formula & space group & case & theory & result \\
\hline
Rb$_2$BaO$_2$ & I-42d & element: Ba & PET-OMAD, harmonic, on a structure that the potential relaxed and DFT didn't & MLIP-predicted lowest ω$_{opt}$(Γ) (< 0 if imaginary) 17 cm⁻¹; MLIP highest zone-center phonon frequency without the non-analytical correction 377 cm⁻¹; lowest phonon frequency at cell-doubling wavevectors from a machine-learning potential (negative if imaginary) -17 cm⁻¹; frequency of the most unstable phonon mode with a machine-learned interatomic potential (negative, or 0 if all modes are stable) -17 cm⁻¹; phonon ω$_{max}$ (MLIP) 389 cm⁻¹ \\
alpha-LiGaO$_2$ & - & - & HSE06 & formation energy per atom -2.05 eV atom⁻¹ \\